Simulation summary

Within r²SCAN+rVV10, recoil-free γ-ray resonance absorption by osmium-189 in monoclinic Na₂SrOsCl₈ in #10 is found to have an Os quadrupole coupling constant of 21.62 mm/s, an Os-site Vzz of 30.4 ×10²¹ V/m² and a (Vxx − Vyy)/Vzz at the Os site of 0.06.

Ba3NiO4 in R-3 was studied in r²SCAN+U, where its C11 equals 140 GPa, its C12 equals 62.2 GPa, its C13 equals 49.7 GPa, its C33 equals 103 GPa, its C44 equals 32.1 GPa and its C14 equals 8.1 GPa.